TlSnVO4 in R3m / r²SCAN+rVV10 / net magnetization: 0.00 μB per atom
monoclinic In2Ge2O7 / DFT (r2SCAN) / net magnetization: 0.00 μB per atom
AlGa4Cu3 in P4/mmm / r²SCAN+rVV10 / net magnetization: 0.00 μB per atom
LaLi2Te2 in P-3m1 / DFT (r2SCAN) / net magnetization: 0.00 μB per atom
YTeSe in Immm / r²SCAN+rVV10 / net magnetization: 0.00 μB per atom
Cu6Sr2P5 in I4/mmm / r²SCAN+rVV10 / net magnetization: 0.00 μB per atom
gamma-Rh2SrAs2 / DFT (r2SCAN) / net magnetization: 0.00 μB per atom
SnOF2 in Pnma / r²SCAN+rVV10 / net magnetization: 0.00 μB per atom
Os2U in Fd-3m / DFT (r2SCAN) / net magnetization: 0.67 μB per atom
Al2Ba2GeSi in P-6m2 / r²SCAN+rVV10 / net magnetization: 0.00 μB per atom
SrZnO2 in P4/mmm / DFT (r2SCAN) / net magnetization: 0.00 μB per atom
NbKO2F2 in P21/m / r²SCAN+rVV10 / net magnetization: 0.00 μB per atom
RhMg2Sr2 in P21/m / DFT (r2SCAN) / net magnetization: 0.00 μB per atom
LiSbTe2 in Fd-3m / DFT (r2SCAN) / net magnetization: 0.00 μB per atom
ZnMoTi2C2 in P-3m1 / DFT (r2SCAN) / net magnetization: 0.00 μB per atom
AuK3Po2 in R-3c / r²SCAN+rVV10 / net magnetization: 0.00 μB per atom